Calculated properties

crystal & space group & method & avg. m_h* [m₀] & experimental value \\
\hline
Mg2HgZnSe4 & I-42m & r²SCAN+rVV10, without spin-orbit coupling, averaged at 300 K, over all directions & 0.92 & - \\
GeAs2O7 & P21, #4 & r²SCAN+rVV10, averaged at 300 K & 5.84 & - \\
Mo3In2O12 & R-3c, #167 & r²SCAN+rVV10, averaged at 300 K & 8.39 & - \\
TiYSbO6 & P312, #149 & r²SCAN+rVV10, averaged at 300 K & 4.47 & - \\
La6XeO12 & R-3, #148 & r²SCAN+rVV10, without spin-orbit coupling, averaged at 300 K, over all directions & 1.63 & - \\
GaLiS2 & I-42d, #122 & r²SCAN, averaged at 300 K, over all directions & 0.97 & - \\
CuAc3SiSe7 & P63, #173 & r²SCAN+rVV10, without spin-orbit coupling, averaged at 300 K, over all directions & 2.63 & - \\
SiC & Pbca & r²SCAN, averaged at 300 K, over all directions & 0.88 & SiC (4H, P63mc): hole mass 1 m_e (300 K) \\
LiSbO3 & R-3, #148 & r²SCAN+rVV10, averaged at 300 K & 5.39 & - \\
Sn(SO4)F2 & P21/c & r²SCAN+rVV10, averaged at 300 K & 4.02 & - \\
Zn4BeS5 & I-4m2 & r²SCAN, averaged at 300 K, over all directions & 0.72 & - \\
Be3TeSe2 & Cmc21, #36 & r²SCAN+rVV10, without spin-orbit coupling, averaged at 300 K, over all directions & 0.72 & - \\
Li2GeSe3 & Cmc21, #36 & r²SCAN+rVV10, without spin-orbit coupling, averaged at 300 K, over all directions & 0.76 & - \\
Mg35Mn4GeO40 & C2/m & r²SCAN+U, without spin-orbit coupling, averaged at 300 K, over all directions & 49.33 & - \\
ordered Mg0.5Zn0.5O & Pmmn, #59 & r²SCAN, averaged at 300 K, over all directions & 1.51 & - \\
GeSi2O6 & P42/mnm, #136 & r²SCAN+rVV10, averaged at 300 K & 1.32 & - \\
ordered In0.5Ga0.5F3 & R-3, #148 & r²SCAN+rVV10, averaged at 300 K & 6.01 & - \\
Ga2MgSiN4 & I-42m, #121 & r²SCAN, averaged at 300 K, over all directions & 1.24 & - \\
cubic spinel Ga2ZnO4 & - & r²SCAN+rVV10, averaged at 300 K & 2.05 & - \\
LiGaSe2 & I-42d & r²SCAN+rVV10, without spin-orbit coupling, averaged at 300 K, over all directions & 0.74 & - \\
InAl2As3 & Cmc21 & r²SCAN, without spin-orbit coupling, averaged at 300 K, over all directions & 0.75 & - \\
ordered MgSn0.5Si0.5P2 & I-4, #82 & r²SCAN+rVV10, averaged at 300 K & 0.75 & - \\
SnSrF6 & R-3, #148 & r²SCAN, averaged at 300 K, over all directions & 23.78 & - \\
Mg4CoV3P16O48 & P-1 & r²SCAN+U, without spin-orbit coupling, averaged at 300 K, over all directions & 12.08 & - \\